Simulation summary

According to r2SCAN+rVV10, substitutional W at the Co site of the coincident-site heterointerface between Si-terminated CoSi₂(111) and a two-layer graphene stack (lowest-energy site, 1 solute per 1.10 nm², 3:7 surface-cell match, 10.9° rotation, graphene strained 0.1% and 0.1%) (remark: an idealized interface, with no sites tried inside the graphene) has a nearest Si neighbour distance from the W solute of 2.37 angstrom, a nearest Co neighbour distance from the W solute of 3.20 angstrom, a Bader charge on the W solute atom of -0.03 e and a Voronoi volume of the W solute of 16.7 Å3.